DFT results

Task: estimate the r²SCAN molecular dynamics result for the recoil ejection of CH3 from the surface of Si(111), with one CH3 on each top Si atom (COM kick to CH3 along the outward normal, E_recoil = 3.687 eV, 1 C-Si bond to slab, group's C at depth 0.40 Å from topmost atom, A_cell = 1.15 nm², T = 0 K, one run).
Answer: atomic-sphere magnetic moment of the CH3 group at t = 8.21 fs 0.00 Bohr magnetons, atomic-sphere magnetic moment of the CH3 group at t = 18.71 fs 0.00 Bohr magnetons, atomic-sphere magnetic moment of the CH3 group at t = 32.21 fs 0.34 Bohr magnetons, atomic-sphere magnetic moment of the CH3 group at t = 51.71 fs 0.41 Bohr magnetons and atomic-sphere magnetic moment of the CH3 group at t = 77.21 fs 0.44 Bohr magnetons